Crystal & Space group & Case & Method & Remark & Result \\
\hline
gaseous LiCp & - & - & PBE0-D3(BJ) & - & μ 3.86 D; E$_{HOMO}$ -6.04 eV; calculated energy difference between the LUMO and the HOMO 5.28 eV; zero-point vibrational energy 222.4 kJ/mol; standard molar entropy at 298 K 272 J/(mol K); harmonic frequency of the mode with the highest IR intensity 791 cm-1 \\
interstitial O in a stack of monoclinic HfO2(001) between TiN(111) electrodes & - & 0.9 Å from the electrode's outer plane at interface 1, 6.3×10¹³ per cm² & r²SCAN & one site in one model; not checked against measurements & E$_f$ at the electrode's E$_F$ (O$_2$ molecule reference) -5.35 eV \\
Al & Fm-3m & Te on Al's site at the coherent twin boundary on (111) & r2SCAN (VASP) & - & relaxation volume at a bulk-like site far from the fault plane 14.0 Å³ \\
Nb-for-Hf substitution in a freestanding 1T-phase HfS$_2$ monolayer & - & - & r2SCAN+rVV10 & not checked against measurements & formation energy when neutral (from bcc Nb and hcp Hf) 2.43 eV \\
anatase-phase TiO$_2$ in which 1 Al and 1 Sb replace Ti atoms in a cell of 16 formula units & - & lowest arrangement found, stress-free, space group Pmm2, the ideal anatase cell's axes a ≤ b & PBEsol on r2SCAN+rVV10 geometries & not checked against measurements & avg. Sb Born effective charge (BEC, aa component) 4.43 e; mean Sb BEC along b 5.74 e; Born effective charge along c averaged over all Sb ions 5.49 e; avg. O Born effective charge (BEC, aa component) -3.05 e; mean O BEC along b -3.05 e; Born effective charge along c averaged over all O ions -2.68 e \\
a-In–Ga–Zn–O with cation ratio In:Ga:Zn = 2:1:1 & - & H atom (of a hydroxyl; nearest O at 0.993 and 1.77 Å; its O has Zn at 2.01 Å (which has 4 O), In at 2.29 Å (6 O), In at 2.40 Å (5 O)) at interstitial H (charge +1; as a hydroxyl; nearest metals Zn at 2.3 Å, Zn at 2.3 Å, In at 2.6 Å, Ga at 2.8 Å and In at 3.0 Å) & LAK on r2SCAN geometries & such values missed their lab check, which had only other elements; a learned potential made the glass & C_Q(²H) 0.213 MHz; asymmetry parameter of the nuclear quadrupole interaction 0.04 \\
TiHCpCl2 adsorbed on Al-terminated γ-TiAl(110) & - & - & rev-vdW-DF2 & this method missed its lab check & ΔE$_{form}$ (ref. Ti(s), CH$_4$(g), HCl(g), H$_2$(g)) 0.38 eV \\
reaction Mo(acac)* → Mo(CH3C(O)CC(CH3)O)* + H* on Mo(110) & - & acac: acetylacetonate & harmonic transition-state theory on r2SCAN+rVV10//rev-vdW-DF2 & the same calculation in rev-vdW-DF2 missed its lab check on barriers & log₁₀ of the forward rate constant k$_f$ (s⁻¹) at 200 °C 8.0; log₁₀ of the forward rate constant k$_f$ (s⁻¹) at 300 °C 8.9; log₁₀ of the forward rate constant k$_f$ (s⁻¹) at 400 °C 9.6; log10 of the reverse rate coefficient in s⁻¹ per surface site at 300 °C, for unit coverages of the reacting species 4.1 \\
amorphous In-Ga-Zn oxide (In:Ga:Zn = 4:2:3) & - & O atom (bonded to 2 In and 2 Zn; 3.44 Å from the defect) at an O vacancy (charge 0; the missing O was bonded to 1 In, 1 Ga and 1 Zn; nearest metals In at 1.4 Å, Zn at 1.9 Å, Zn at 2.7 Å, Ga at 3.1 Å and In at 3.4 Å) & r²SCAN & not checked against measurements; a learned potential made the glass; with the core hole its sign may differ & O 1s binding energy shift without final-state effects, relative to the O average in the defect-free film 0.05 eV; O 1s binding energy shift in the initial-state approximation, relative to the same atom without the defect -0.28 eV \\
bond breaking in a free AuBr molecule to give neutral Au and Br atoms & - & - & CCSD(T)//ωB97X-D3(BJ) & not checked against measurements; includes a large, rough spin-orbit shift & BDE(0 K) 2.57 eV \\
near-interface regular oxygen atom, a-SiO$_2$ on a-InGaZnO$_4$ & - & 3.3 Å into the amorphous InGaZnO4 from interface 1, total charge +1, reaction: O-H → H on another O, sought towards the channel's middle & HISS + transition-state theory with a kT/h prefactor & one path at one site in one model; may include a change elsewhere in the stack; the products have a lower arrangement; not checked against measurements & decadic logarithm of the ZPVE-corrected rate constant of the reverse reaction in s⁻¹ at 125 °C 7.5; decadic logarithm of the ZPVE-corrected rate constant of the reverse reaction in s⁻¹ at 400 °C 10.0 \\
SiOCH-like methylated a-SiO$_2$ (2.8 Si-CH$_3$/nm², 1.4 OH/nm²) after WF$_6$ has reacted with surface O-H to give surface O-WF$_5$ and release HF & - & reaction WF5* + H2 → WHF4* + HF, 1.45 nm² cell & r2SCAN+rVV10 & one patch of a glass that a learned potential made; the slab may have a lower form & q$_{Bader}$ of the reacting W atom at the transition state 3.29 e; q$_{Bader}$ of the reacting F atom at the transition state -0.66 e \\
pseudomorphic Cu on Ag(110) & - & - & RPBE & the same calculation in r2SCAN+rVV10 missed its lab check on wetting & per-atom energy of deposited monolayer 1 relative to the unstrained bulk metal (negative if the film wets the substrate) 0.48 eV; surface energy change Δγ at 1 ML, with the film metal referenced to its bulk 0.61 J/m^2; binding energy per atom of the first monolayer relative to free atoms (positive = bound) 2.56 eV; subsurface burial energy of the first monolayer, per atom (negative if burial is favored) -0.05 eV \\
missing O atom near the interface of amorphous HfO$_2$ with amorphous InGa$_3$Zn$_2$O$_8$ & - & 6.3 Å into the amorphous InGa3Zn2O8 from interface 1, total charge +1, reaction: H in the O vacancy → the vacancy + H on a nearby anion & r²SCAN & one path at one site in one model; the products have a lower arrangement; not checked against measurements & energy of the transition state relative to the final state 0.96 eV; reaction energy, ΔE 0.11 eV \\
dissociation of [TaOCl(OH)$_3$(H$_2$O)]⁻ into [TaOCl(OH)$_4$]²⁻ and H⁺ in water & - & - & LC-ωPBE-D3(BJ)/SMD//B3LYP-D4 with no outer waters and a literature proton hydration energy & the same calculation in ωB97M-V/SMD missed its lab check; the method's mean absolute error on like measurements is 4.1 log units & pK_a at 25 °C 8.9 \\
the aqueous cleavage of the Si-N bond of Si(NH2)3-N(SiH3)2 (a cluster model of silicon nitride) by water (helped by NH3) & - & 3 further explicit waters, etchant at 1 mol/L, associative path & r2SCAN-D4/SMD//B3LYP-D4 & this method missed its lab check & free energy of the pre-reaction complex with respect to the isolated reactants at 25 °C 15.7 kJ/mol; ΔG‡(TS1) vs. separated reactants (Si–O formation + H transfer, 25 °C) 51.5 kJ/mol; free-energy difference at 25 °C (first intermediate, an adduct, minus separated reactants) 51.5 kJ/mol; Gibbs free energy of the second transition state (H transfer) relative to the separated reactants at 25 °C 48.7 kJ/mol; free energy of intermediate 2 (an adduct) with respect to the isolated reactants at 25 °C 3.7 kJ/mol; ΔG(INT3, adduct) vs. separated reactants at 25 °C 27.2 kJ/mol \\
PH$_3$ adsorbed on aminated monoclinic HfO$_2$(001), with 3.8 bridging NH$_2$ and 3.8 bridging OH per nm² & - & coverage 0.95 per nm², intact & r2SCAN+rVV10 & the surface is metastable, as it has a lower form & E$_{def}$(surface) 0.11 eV; E$_{def}$(adsorbate) 0.02 eV; interaction energy of the deformed adsorbate and surface -0.64 eV; change in nonlocal dispersion energy on adsorption -0.22 eV; change in zero-point vibrational energy on adsorption 0.07 eV; highest-frequency harmonic mode of the adsorbate 2433 cm-1 \\
AlH2F adsorbed on Ru(0001) & - & - & detailed balance with unit sticking on rev-vdW-DF2 & this method missed its lab check on binding energies & lg(k$_{des}$/s⁻¹) at T = 200 °C -20.0; lg(k$_{des}$/s⁻¹) at T = 300 °C -13.7; lg(k$_{des}$/s⁻¹) at T = 400 °C -9.2 \\
hydroxylated bixbyite Y$_2$O$_3$(111) (3.1 bridging OH per nm²) with adsorbed BCl$_3$ & - & coverage 0.52 per nm², intact & RPBE-D3//r2SCAN+rVV10 & not checked against measurements & adsorption energy (negative if bound) -2.95 eV \\
layer of adsorbed PF$_3$ on silicon-terminated NiSi$_2$ (111) & - & 1.15 nm² cell & harmonic free energies on rev-vdW-DF2 & not checked against measurements; rough, and ignores reactions & coverage in equilibrium with 10 Pa of PF$_3$ at 200 °C 0.0 per nm²; coverage in equilibrium with 10 Pa of PF$_3$ at 300 °C 0.0 per nm²; coverage in equilibrium with 10 Pa of PF$_3$ at 400 °C 0.0 per nm² \\
elementary step CCHCHCHCC* → CHCHCHCC* + C* on the Mo/N termination of β-Mo$_2$N(001) & - & - & RPBE//rev-vdW-DF2 & - & E$_{TS}$ − E$_{IS}$, with the adsorbed reactant as initial state 1.14 eV \\
CuAl2 & I4/mcm & Cu vacancy & r2SCAN + dilute-defect thermodynamics & this method missed its lab check on diffusion in compounds & apparent defect formation energy at 300 °C, stoichiometric composition 0.84 eV; apparent activation energy of defect formation at 300 °C for a 0.2 at.% Al excess 0.39 eV; apparent activation energy of defect formation at 300 °C for a 0.2 at.% Cu excess 1.30 eV \\
diamond-cubic germanium & Fd$\bar{3}$m, No. 227 & $\mathrm{Co_{Ge}}$ center, net spin 1 μB at charge 0 and 2 μB at charge -1 & HSE & may be a broken-symmetry spin state; depends on the cell's size; such values missed their lab check & spectral width of the emission at T = 0 K (e⁻ capture, initial q = 0) 0.05 eV; PL FWHM (0 K, hole capture, initial charge -1) 0.03 eV \\
amorphous ternary oxide containing indium and gallium in a mole ratio of 1 to 1 & - & O atom (bonded to 1 In and 2 Ga; 3.48 Å from the defect) at an O vacancy (charge 0; the missing O was bonded to 1 In and 2 Ga; nearest metals Ga at 1.6 Å, In at 2.2 Å, Ga at 3.1 Å, Ga at 3.7 Å and In at 3.8 Å) & HSE06 on r2SCAN geometries & such values missed their lab check; a learned potential made the glass; the sign means little, as η is near 1 & ¹⁷O quadrupolar coupling constant C_Q 3.43 MHz \\